Relaxed structures from a DFT study of a Ge vacancy near the interface of pseudomorphic Ge on Si(001)

They can include metastable forms and reference structures, such as a clean host or a free molecule. Learned potentials proposed many of the starting structures, and made any amorphous part.

A periodic cell (Ge119Si120, charge -2, net moment 2 μB), relaxed in HSE06:
239
Lattice="12.174 0 0 0 12.174 0 0 0 33.8162" pbc="T T T"
Ge 7.912 0.611 0.704
Ge 11.564 1.827 0.703
Ge 3.043 3.042 0.704
Ge 6.694 4.261 0.704
Ge 10.347 5.478 0.702
Ge 1.826 6.695 0.702
Ge 5.478 7.914 0.703
Ge 9.129 9.132 0.702
Ge 0.608 10.349 0.702
Ge 4.261 11.566 0.704
Ge -0.001 0.001 2.171
Ge 3.652 1.217 2.174
Ge 7.303 2.436 2.174
Ge 10.955 3.653 2.171
Ge 2.433 4.869 2.171
Ge 6.085 6.088 2.172
Ge 9.737 7.305 2.168
Ge 1.218 8.523 2.169
Ge 4.87 9.74 2.172
Ge 8.522 10.958 2.171
Ge 1.825 0.608 3.635
Ge 5.477 1.827 3.638
Ge 9.13 3.046 3.635
Ge 0.607 4.261 3.634
Ge 4.258 5.477 3.634
Ge 7.912 6.696 3.633
Ge 11.564 7.914 3.627
Ge 3.043 9.131 3.633
Ge 6.696 10.351 3.634
Ge 10.348 11.566 3.634
Ge 6.085 -0.001 5.103
Ge 9.737 1.218 5.099
Ge 1.218 2.435 5.099
Ge 4.869 3.654 5.103
Ge 8.522 4.872 5.101
Ge 12.171 6.091 5.095
Ge 3.648 7.303 5.096
Ge 7.306 8.524 5.096
Ge 10.958 9.736 5.095
Ge 2.433 10.955 5.101
Ge 7.913 0.608 6.566
Ge 11.564 1.827 6.561
Ge 3.042 3.045 6.566
Ge 6.698 4.259 6.566
Ge 10.35 5.482 6.565
Ge 1.819 6.702 6.561
Ge 5.477 7.914 6.554
Ge 9.136 9.125 6.561
Ge 0.606 10.345 6.565
Ge 4.256 11.568 6.567
Ge 3.654 1.222 8.034
Ge 7.301 2.431 8.033
Ge 10.965 3.655 8.026
Ge 2.43 4.879 8.024
Ge 6.09 6.094 8.023
Ge 9.739 7.304 8.038
Ge 1.216 8.524 8.039
Ge 4.865 9.733 8.023
Ge 8.525 10.948 8.024
Ge 12.164 12.172 8.026
Ge 1.814 0.612 9.486
Ge 5.478 1.827 9.504
Ge 9.14 3.042 9.486
Ge 0.615 4.26 9.499
Ge 4.258 5.493 9.477
Ge 7.912 6.687 9.5
Ge 11.564 7.914 9.51
Ge 3.043 9.141 9.501
Ge 6.696 10.335 9.478
Ge 10.341 11.568 9.498
Ge 4.856 3.677 10.944
Ge 6.099 12.15 10.944
Ge 9.726 1.22 10.965
Ge 1.23 2.433 10.966
Ge 8.502 4.848 10.961
Ge 12.171 6.078 10.973
Ge 3.654 7.31 10.961
Ge 7.301 8.517 10.961
Ge 10.958 9.75 10.973
Ge 2.454 10.98 10.961
Ge 7.873 0.691 12.431
Ge 11.565 1.827 12.42
Ge 3.084 2.961 12.433
Ge 6.695 4.184 12.433
Ge 10.326 5.466 12.424
Ge 1.838 6.669 12.431
Ge 5.477 7.913 12.44
Ge 9.117 9.158 12.431
Ge 0.63 10.362 12.424
Ge 4.26 11.645 12.434
Ge 0.112 0.043 13.897
Ge 10.842 3.611 13.896
Ge 2.433 4.805 13.867
Ge 6.058 6.038 13.864
Ge 9.715 7.31 13.876
Ge 1.24 8.517 13.876
Ge 4.897 9.789 13.864
Ge 8.521 11.022 13.867
Ge 4.11 1.363 13.996
Ge 6.846 2.29 13.993
Ge 2.051 0.658 15.283
Ge 8.903 2.996 15.282
Ge 0.566 4.211 15.317
Ge 7.862 6.737 15.33
Ge 11.564 7.914 15.322
Ge 3.092 9.091 15.331
Ge 10.388 11.616 15.317
Ge 4.306 5.252 15.364
Ge 6.648 10.575 15.365
Ge 5.946 0.43 16.699
Ge 5.006 3.226 16.701
Ge 9.693 1.248 16.788
Ge 1.26 2.405 16.788
Ge 8.467 4.87 16.783
Ge 12.168 6.066 16.774
Ge 3.691 7.195 16.754
Ge 7.263 8.633 16.754
Ge 10.96 9.761 16.774
Ge 2.487 10.958 16.784
Si 7.851 0.617 18.175
Si 11.563 1.827 18.16
Si 3.102 3.036 18.176
Si 6.639 4.225 18.178
Si 10.325 5.468 18.166
Si 1.837 6.676 18.17
Si 5.477 7.914 18.173
Si 9.117 9.151 18.17
Si 0.629 10.359 18.166
Si 4.315 11.603 18.178
Si 12.166 0.002 19.526
Si 10.962 3.651 19.526
Si 2.45 4.854 19.525
Si 6.086 6.078 19.52
Si 9.728 7.307 19.513
Si 1.226 8.52 19.513
Si 4.869 9.75 19.52
Si 8.504 10.974 19.524
Si 3.631 1.208 19.553
Si 7.323 2.445 19.553
Si 1.81 0.607 20.903
Si 5.477 1.827 20.888
Si 9.144 3.046 20.903
Si 0.615 4.261 20.882
Si 4.262 5.486 20.889
Si 7.909 6.692 20.882
Si 11.564 7.913 20.869
Si 3.045 9.135 20.882
Si 6.693 10.341 20.889
Si 10.339 11.566 20.882
Si 6.084 -0.001 22.245
Si 4.87 3.654 22.245
Si 8.528 4.875 22.25
Si -0.001 6.09 22.238
Si 3.65 7.309 22.246
Si 7.305 8.518 22.246
Si 10.955 9.738 22.237
Si 2.426 10.952 22.25
Si 9.745 1.215 22.253
Si 1.209 2.438 22.253
Si 7.912 0.607 23.603
Si 11.564 1.827 23.614
Si 3.043 3.046 23.603
Si 6.697 4.263 23.603
Si 10.351 5.485 23.607
Si 1.823 6.698 23.602
Si 5.477 7.914 23.605
Si 9.131 9.129 23.602
Si 0.603 10.342 23.607
Si 4.258 11.564 23.602
Si 3.651 1.218 24.961
Si 7.304 2.435 24.961
Si 10.954 3.656 24.966
Si 2.431 4.871 24.962
Si 6.086 6.088 24.963
Si 9.74 7.308 24.967
Si 1.214 8.519 24.966
Si 4.868 9.74 24.963
Si 8.523 10.956 24.962
Si 0 12.171 24.966
Si 1.827 0.608 26.322
Si 5.477 1.827 26.319
Si 9.128 3.046 26.322
Si 0.607 4.262 26.323
Si 4.258 5.479 26.32
Si 7.912 6.697 26.322
Si 11.564 7.914 26.327
Si 3.043 9.13 26.322
Si 6.696 10.348 26.32
Si 10.347 11.565 26.323
Si 6.087 0.001 27.679
Si 9.738 1.219 27.68
Si 1.216 2.434 27.68
Si 4.868 3.652 27.679
Si 8.52 4.871 27.681
Si 12.173 6.087 27.683
Si 3.651 7.304 27.681
Si 7.303 8.523 27.681
Si 10.956 9.741 27.683
Si 2.435 10.956 27.681
Si 7.912 0.61 29.038
Si 11.564 1.827 29.039
Si 3.043 3.043 29.038
Si 6.693 4.262 29.039
Si 10.346 5.478 29.04
Si 1.826 6.696 29.04
Si 5.477 7.914 29.04
Si 9.129 9.131 29.04
Si 0.609 10.349 29.04
Si 4.261 11.566 29.039
Si -0.001 0.001 30.399
Si 3.652 1.218 30.398
Si 7.303 2.435 30.397
Si 10.956 3.652 30.399
Si 2.434 4.87 30.398
Si 6.086 6.087 30.398
Si 9.738 7.305 30.399
Si 1.217 8.523 30.399
Si 4.869 9.74 30.398
Si 8.521 10.958 30.398
Si 1.826 0.61 31.757
Si 5.478 1.827 31.758
Si 9.129 3.044 31.757
Si 0.608 4.261 31.758
Si 4.26 5.478 31.758
Si 7.912 6.696 31.758
Si 11.564 7.914 31.758
Si 3.043 9.131 31.758
Si 6.695 10.349 31.758
Si 10.347 11.566 31.758
Si 6.086 0.001 33.113
Si 9.738 1.218 33.112
Si 1.217 2.435 33.112
Si 4.868 3.652 33.113
Si 8.52 4.869 33.112
Si -0.001 6.087 33.112
Si 3.652 7.305 33.112
Si 7.303 8.522 33.112
Si 10.955 9.74 33.112
Si 2.435 10.958 33.112

A periodic cell (Ge119Si120, charge -2), relaxed in HSE06:
239
Lattice="12.174 0 0 0 12.174 0 0 0 33.8162" pbc="T T T"
Ge 7.913 0.612 0.704
Ge 11.564 1.827 0.704
Ge 3.042 3.041 0.704
Ge 6.695 4.261 0.703
Ge 10.348 5.478 0.702
Ge 1.826 6.695 0.702
Ge 5.477 7.914 0.704
Ge 9.129 9.133 0.702
Ge 0.607 10.349 0.702
Ge 4.26 11.566 0.703
Ge 12.171 -0.001 2.173
Ge 3.651 1.216 2.175
Ge 7.304 2.436 2.174
Ge 10.957 3.654 2.173
Ge 2.432 4.867 2.171
Ge 6.087 6.087 2.172
Ge 9.737 7.305 2.168
Ge 1.217 8.522 2.168
Ge 4.868 9.74 2.172
Ge 8.523 10.96 2.171
Ge 1.822 0.608 3.636
Ge 5.477 1.827 3.637
Ge 9.131 3.046 3.636
Ge 0.607 4.263 3.639
Ge 4.258 5.475 3.631
Ge 7.914 6.695 3.634
Ge 11.564 7.914 3.628
Ge 3.04 9.133 3.634
Ge 6.695 10.353 3.631
Ge 10.347 11.565 3.639
Ge 6.084 0 5.102
Ge 9.738 1.219 5.102
Ge 1.216 2.434 5.102
Ge 4.869 3.654 5.102
Ge 8.525 4.871 5.104
Ge 12.169 6.094 5.1
Ge 3.647 7.302 5.091
Ge 7.307 8.526 5.091
Ge 10.959 9.734 5.1
Ge 2.428 10.956 5.104
Ge 5.477 7.914 6.544
Ge 7.912 0.608 6.565
Ge 11.564 1.827 6.57
Ge 3.041 3.046 6.565
Ge 6.699 4.259 6.566
Ge 10.35 5.48 6.574
Ge 1.818 6.71 6.562
Ge 9.135 9.118 6.562
Ge 0.603 10.347 6.574
Ge 4.255 11.569 6.566
Ge 12.165 0.001 8.041
Ge 3.654 1.224 8.035
Ge 7.3 2.43 8.035
Ge 10.963 3.653 8.041
Ge 2.424 4.882 8.017
Ge 6.092 6.1 8.014
Ge 9.732 7.299 8.048
Ge 1.221 8.529 8.048
Ge 4.862 9.728 8.014
Ge 8.53 10.946 8.017
Ge 1.822 0.617 9.501
Ge 5.477 1.827 9.507
Ge 9.132 3.037 9.501
Ge 0.619 4.263 9.506
Ge 4.251 5.514 9.458
Ge 7.903 6.675 9.511
Ge 11.564 7.914 9.509
Ge 3.051 9.153 9.512
Ge 6.703 10.313 9.458
Ge 10.335 11.564 9.507
Ge 4.844 3.7 10.915
Ge 6.111 12.128 10.915
Ge 9.725 1.216 10.982
Ge 1.229 2.438 10.981
Ge 8.479 4.832 10.983
Ge 12.155 6.077 10.974
Ge 3.65 7.314 10.963
Ge 7.305 8.513 10.963
Ge 10.973 9.751 10.974
Ge 2.476 10.996 10.983
Ge 7.87 0.622 12.434
Ge 11.564 1.827 12.437
Ge 3.084 3.032 12.434
Ge 10.31 5.453 12.431
Ge 1.818 6.687 12.427
Ge 5.477 7.914 12.438
Ge 9.137 9.14 12.428
Ge 0.644 10.374 12.431
Ge 6.641 4.187 12.454
Ge 4.314 11.64 12.454
Ge 0.19 0.072 13.904
Ge 4.169 1.428 13.942
Ge 6.785 2.226 13.943
Ge 10.765 3.582 13.904
Ge 2.395 4.848 13.888
Ge 6.01 6.044 13.886
Ge 9.712 7.295 13.883
Ge 1.243 8.533 13.883
Ge 4.945 9.784 13.886
Ge 8.56 10.979 13.888
Ge 2.138 0.719 15.327
Ge 8.817 2.934 15.327
Ge 0.511 4.212 15.318
Ge 7.862 6.681 15.329
Ge 11.564 7.914 15.324
Ge 3.093 9.146 15.329
Ge 10.444 11.615 15.319
Ge 4.242 5.34 15.418
Ge 6.713 10.486 15.418
Ge 6.007 0.386 16.595
Ge 4.947 3.268 16.597
Ge 9.684 1.202 16.805
Ge 1.271 2.451 16.805
Ge 8.427 4.833 16.799
Ge 12.151 6.07 16.782
Ge 3.662 7.277 16.766
Ge 7.293 8.55 16.767
Ge 10.978 9.758 16.782
Ge 2.528 10.994 16.799
Si 7.829 0.56 18.172
Si 11.565 1.827 18.151
Si 3.126 3.093 18.172
Si 6.566 4.21 18.153
Si 10.307 5.452 18.163
Si 1.824 6.694 18.176
Si 5.478 7.913 18.188
Si 9.131 9.133 18.176
Si 0.648 10.375 18.163
Si 4.39 11.618 18.153
Si 12.17 0.007 19.524
Si 3.654 1.225 19.515
Si 7.301 2.428 19.515
Si 10.959 3.646 19.524
Si 2.44 4.872 19.535
Si 6.075 6.064 19.519
Si 9.73 7.294 19.519
Si 1.225 8.533 19.519
Si 4.881 9.763 19.519
Si 8.514 10.955 19.535
Si 1.832 0.615 20.877
Si 5.478 1.827 20.881
Si 9.123 3.038 20.877
Si 0.609 4.267 20.884
Si 4.256 5.491 20.898
Si 7.9 6.688 20.878
Si 11.565 7.913 20.873
Si 3.055 9.139 20.878
Si 6.699 10.336 20.898
Si 10.346 11.56 20.884
Si 6.086 0.001 22.242
Si 9.739 1.216 22.24
Si 1.216 2.437 22.24
Si 4.869 3.652 22.243
Si 8.524 4.868 22.238
Si 12.171 6.091 22.242
Si 10.958 9.736 22.242
Si 2.43 10.959 22.238
Si 3.651 7.315 22.25
Si 7.304 8.512 22.251
Si 7.912 0.608 23.6
Si 11.565 1.827 23.598
Si 3.043 3.045 23.6
Si 6.696 4.262 23.599
Si 10.345 5.483 23.601
Si 1.824 6.699 23.603
Si 5.478 7.913 23.61
Si 9.131 9.128 23.603
Si 0.61 10.344 23.601
Si 4.259 11.565 23.599
Si -0.001 -0.001 24.958
Si 3.651 1.217 24.959
Si 7.305 2.436 24.959
Si 10.956 3.654 24.957
Si 2.432 4.87 24.96
Si 6.087 6.085 24.963
Si 9.738 7.305 24.965
Si 1.217 8.521 24.965
Si 4.868 9.742 24.963
Si 8.523 10.957 24.96
Si 1.825 0.608 26.318
Si 5.478 1.827 26.317
Si 9.13 3.045 26.318
Si 0.607 4.261 26.319
Si 4.259 5.477 26.32
Si 7.911 6.697 26.322
Si 11.564 7.913 26.323
Si 3.044 9.13 26.322
Si 6.696 10.35 26.32
Si 10.348 11.566 26.319
Si 6.087 0.002 27.678
Si 9.739 1.219 27.677
Si 1.216 2.434 27.677
Si 4.868 3.651 27.678
Si 8.521 4.87 27.679
Si -0.001 6.087 27.68
Si 3.652 7.304 27.68
Si 7.303 8.523 27.68
Si 10.956 9.74 27.68
Si 2.434 10.957 27.679
Si 7.913 0.61 29.037
Si 11.565 1.827 29.037
Si 3.042 3.043 29.037
Si 6.695 4.261 29.037
Si 10.347 5.478 29.039
Si 1.826 6.695 29.039
Si 5.478 7.914 29.04
Si 9.129 9.132 29.039
Si 0.608 10.348 29.038
Si 4.26 11.566 29.037
Si 12.173 0 30.397
Si 3.651 1.218 30.397
Si 7.304 2.436 30.397
Si 10.956 3.652 30.397
Si 2.434 4.869 30.397
Si 6.087 6.087 30.398
Si 9.738 7.305 30.397
Si 1.217 8.522 30.397
Si 4.868 9.74 30.398
Si 8.521 10.958 30.397
Si 1.825 0.609 31.756
Si 5.478 1.827 31.757
Si 9.13 3.044 31.756
Si 0.608 4.26 31.757
Si 4.261 5.478 31.757
Si 7.912 6.696 31.758
Si 11.564 7.914 31.757
Si 3.043 9.131 31.758
Si 6.694 10.35 31.757
Si 10.347 11.567 31.757
Si 6.087 0.001 33.113
Si 9.739 1.219 33.112
Si 1.216 2.434 33.112
Si 4.868 3.652 33.113
Si 8.521 4.87 33.112
Si 0 6.087 33.111
Si 3.652 7.304 33.112
Si 7.303 8.523 33.112
Si 10.955 9.74 33.111
Si 2.434 10.957 33.112

A periodic cell (Ge119Si120, charge -3, net moment 1 μB), relaxed in HSE06:
239
Lattice="12.174 0 0 0 12.174 0 0 0 33.8162" pbc="T T T"
Ge 7.912 0.613 0.703
Ge 11.564 1.828 0.704
Ge 3.041 3.042 0.703
Ge 6.694 4.262 0.703
Ge 10.347 5.479 0.702
Ge 1.826 6.696 0.702
Ge 5.477 7.914 0.702
Ge 9.128 9.133 0.702
Ge 0.606 10.349 0.701
Ge 4.259 11.567 0.703
Ge 12.171 0 2.173
Ge 3.65 1.218 2.175
Ge 7.303 2.437 2.175
Ge 10.956 3.655 2.174
Ge 2.431 4.868 2.171
Ge 6.085 6.088 2.172
Ge 9.736 7.306 2.169
Ge 1.217 8.523 2.169
Ge 4.868 9.741 2.172
Ge 8.522 10.961 2.172
Ge 1.822 0.609 3.637
Ge 5.477 1.828 3.637
Ge 9.131 3.046 3.637
Ge 0.607 4.264 3.639
Ge 4.258 5.476 3.632
Ge 7.913 6.695 3.634
Ge 11.563 7.915 3.629
Ge 3.041 9.134 3.634
Ge 6.695 10.353 3.632
Ge 10.347 11.566 3.639
Ge 6.084 0.001 5.102
Ge 9.738 1.22 5.103
Ge 1.215 2.435 5.103
Ge 4.87 3.654 5.102
Ge 8.524 4.872 5.104
Ge 12.169 6.094 5.1
Ge 3.646 7.302 5.092
Ge 7.307 8.527 5.092
Ge 10.959 9.735 5.1
Ge 2.43 10.957 5.103
Ge 5.477 7.914 6.544
Ge 7.912 0.609 6.565
Ge 11.564 1.827 6.571
Ge 3.042 3.046 6.565
Ge 6.699 4.259 6.567
Ge 10.349 5.481 6.573
Ge 1.818 6.71 6.562
Ge 9.136 9.119 6.562
Ge 0.605 10.348 6.573
Ge 4.255 11.57 6.567
Ge 12.167 0 8.04
Ge 3.654 1.224 8.036
Ge 7.301 2.43 8.036
Ge 10.962 3.654 8.041
Ge 2.425 4.882 8.017
Ge 6.091 6.099 8.014
Ge 9.733 7.299 8.047
Ge 1.221 8.53 8.048
Ge 4.863 9.729 8.014
Ge 8.53 10.947 8.017
Ge 1.822 0.618 9.502
Ge 5.477 1.827 9.508
Ge 9.133 3.036 9.502
Ge 0.619 4.264 9.505
Ge 4.252 5.513 9.459
Ge 7.903 6.676 9.511
Ge 11.564 7.914 9.509
Ge 3.051 9.153 9.512
Ge 6.703 10.315 9.459
Ge 10.337 11.564 9.504
Ge 4.843 3.698 10.917
Ge 6.111 12.129 10.917
Ge 9.728 1.214 10.979
Ge 1.229 2.44 10.981
Ge 8.479 4.833 10.983
Ge 12.156 6.077 10.974
Ge 3.649 7.314 10.963
Ge 7.305 8.514 10.963
Ge 10.973 9.751 10.974
Ge 2.477 10.997 10.985
Ge 7.874 0.625 12.433
Ge 11.565 1.827 12.437
Ge 3.085 3.026 12.437
Ge 10.311 5.454 12.431
Ge 1.819 6.686 12.428
Ge 5.477 7.914 12.438
Ge 9.136 9.141 12.428
Ge 0.644 10.374 12.431
Ge 6.642 4.189 12.453
Ge 4.314 11.642 12.457
Ge 0.189 0.07 13.905
Ge 6.79 2.228 13.941
Ge 10.766 3.583 13.904
Ge 2.397 4.846 13.887
Ge 6.011 6.044 13.886
Ge 9.713 7.295 13.883
Ge 1.242 8.532 13.883
Ge 4.944 9.784 13.886
Ge 8.557 10.98 13.888
Ge 4.173 1.428 13.951
Ge 2.135 0.719 15.328
Ge 8.82 2.935 15.326
Ge 0.513 4.211 15.318
Ge 7.863 6.68 15.329
Ge 11.565 7.913 15.324
Ge 3.092 9.148 15.329
Ge 10.443 11.614 15.318
Ge 4.243 5.343 15.419
Ge 6.712 10.484 15.419
Ge 6.003 0.383 16.594
Ge 4.948 3.269 16.595
Ge 9.684 1.202 16.805
Ge 1.269 2.45 16.806
Ge 8.428 4.832 16.799
Ge 12.152 6.069 16.782
Ge 3.661 7.278 16.767
Ge 7.294 8.549 16.767
Ge 10.977 9.757 16.782
Ge 2.527 10.994 16.8
Si 7.827 0.56 18.169
Si 11.563 1.827 18.153
Si 3.126 3.091 18.17
Si 6.566 4.211 18.153
Si 10.308 5.452 18.164
Si 1.825 6.693 18.176
Si 5.478 7.913 18.188
Si 9.131 9.132 18.177
Si 0.647 10.374 18.163
Si 4.389 11.615 18.154
Si 12.17 0.006 19.524
Si 3.654 1.224 19.514
Si 7.301 2.428 19.513
Si 10.958 3.645 19.525
Si 2.441 4.87 19.534
Si 6.075 6.064 19.519
Si 9.731 7.294 19.519
Si 1.225 8.532 19.519
Si 4.881 9.761 19.52
Si 8.514 10.955 19.534
Si 1.833 0.615 20.877
Si 5.478 1.826 20.881
Si 9.122 3.038 20.877
Si 0.61 4.266 20.883
Si 4.257 5.49 20.898
Si 7.901 6.688 20.879
Si 11.565 7.913 20.873
Si 3.055 9.137 20.879
Si 6.699 10.336 20.899
Si 10.345 11.56 20.883
Si 6.086 0 22.243
Si 9.739 1.216 22.239
Si 1.217 2.436 22.24
Si 4.87 3.652 22.242
Si 8.524 4.867 22.238
Si 12.172 6.09 22.242
Si 10.957 9.736 22.242
Si 2.431 10.958 22.238
Si 3.651 7.314 22.251
Si 7.305 8.512 22.251
Si 7.913 0.607 23.6
Si 11.565 1.826 23.598
Si 3.043 3.044 23.6
Si 6.696 4.262 23.599
Si 10.345 5.483 23.601
Si 1.824 6.698 23.603
Si 5.478 7.913 23.609
Si 9.132 9.128 23.603
Si 0.61 10.343 23.601
Si 4.259 11.565 23.599
Si 3.651 1.217 24.959
Si 7.305 2.435 24.958
Si 10.956 3.653 24.957
Si 2.433 4.869 24.959
Si 6.087 6.085 24.963
Si 9.739 7.305 24.965
Si 1.217 8.521 24.965
Si 4.868 9.741 24.963
Si 8.523 10.956 24.96
Si -0.001 12.172 24.957
Si 1.825 0.608 26.318
Si 5.478 1.826 26.318
Si 9.13 3.045 26.318
Si 0.607 4.261 26.319
Si 4.259 5.477 26.32
Si 7.912 6.697 26.322
Si 11.565 7.913 26.323
Si 3.044 9.13 26.322
Si 6.696 10.35 26.32
Si 10.348 11.566 26.319
Si 6.087 0.001 27.678
Si 9.739 1.218 27.677
Si 1.216 2.434 27.677
Si 4.868 3.651 27.678
Si 8.521 4.87 27.679
Si -0.001 6.086 27.68
Si 3.652 7.303 27.68
Si 7.303 8.523 27.68
Si 10.955 9.74 27.68
Si 2.434 10.957 27.679
Si 7.913 0.61 29.036
Si 11.564 1.827 29.037
Si 3.042 3.043 29.037
Si 6.694 4.261 29.037
Si 10.347 5.479 29.038
Si 1.826 6.695 29.038
Si 5.477 7.914 29.039
Si 9.129 9.132 29.038
Si 0.608 10.349 29.038
Si 4.26 11.566 29.037
Si 12.172 0.001 30.397
Si 3.651 1.218 30.397
Si 7.303 2.436 30.397
Si 10.956 3.652 30.397
Si 2.434 4.869 30.398
Si 6.086 6.087 30.398
Si 9.738 7.305 30.397
Si 1.216 8.522 30.397
Si 4.868 9.74 30.398
Si 8.52 10.958 30.398
Si 1.825 0.609 31.757
Si 5.477 1.827 31.758
Si 9.129 3.045 31.757
Si 0.608 4.261 31.758
Si 4.26 5.478 31.758
Si 7.912 6.697 31.758
Si 11.564 7.914 31.757
Si 3.042 9.131 31.758
Si 6.694 10.35 31.758
Si 10.346 11.567 31.758
Si 6.086 0.002 33.112
Si 9.738 1.22 33.112
Si 1.215 2.434 33.111
Si 4.868 3.652 33.112
Si 8.52 4.87 33.111
Si -0.001 6.088 33.111
Si 3.651 7.304 33.111
Si 7.302 8.523 33.111
Si 10.954 9.74 33.111
Si 2.433 10.958 33.111
